First-principles data

compound, symmetry, case, functional, result, observed
Ti4Ge4AsTe3, P4mm, -, r²SCAN, modulus of rigidity 66 GPa; elastic modulus (E) 161 GPa, -
CuRh5(101), P4/mmm, -, r²SCAN, E_surf 2.45 J m-2, -
Zr16Li31N31, Cm, -, r²SCAN, bulk elastic modulus 137 GPa, -
Ga11Cs27Te10, P3, -, r²SCAN, bulk elastic modulus 10 GPa, -
Mo8OsMg23O48, R3, -, HSE06, calculated fundamental gap including spin–orbit effects 2.26 eV; volumetric mass density 4.56 g cm⁻³; energy relative to competing phases 81 meV atom⁻¹, -
NbVO2(AsO4)2, P4/n, (001) surface, "HSE06, with the vacuum from r2SCAN+rVV10", HSE06 electron affinity of the most stable surface 6.28 eV, -
chalcopyrite SnZnP2, -, -, r²SCAN, ion-clamped dielectric constant (r²SCAN) 10.53, "electronic permittivity = 8.08 (chalcopyrite, 300 K)"
YHgHf2N2, P63/mmc, (0001) surface, r²SCAN, E_surf 1.90 J m-2, -
WVAgO6, P-1, -, HSE06, calculated band-gap energy 2.64 eV, -
Ti2Nd2O7, Fd-3m, -, r2SCAN+U, volumetric mass density 5.98 g cm⁻³; energy relative to competing phases 37 meV atom⁻¹, "Ti2Nd2O7 (P21/m): density = 5850 kg/m³, or 5.85 g/cm³"
Zn2Ag2Sc3(101), Immm, -, r²SCAN, WF 3.09 eV, -
Sn7Cs8TeI8O48, P3, -, r²SCAN, bulk elastic modulus 49 GPa, -
In2Pd, Im-3m, -, r²SCAN, total magnetic moment per atom 0.00 μB/atom, -
Bi2OSe2, P4/nmm, -, r2SCAN+rVV10, modulus of rigidity 25 GPa; elastic modulus (E) 66 GPa, -
Be2CuNi(111), Fm-3m, spin polarisation off, r²SCAN, WF 4.54 eV, -
AlLiCs2As2, Ibam, -, HSE06, calculated lowest direct bandgap 2.26 eV, -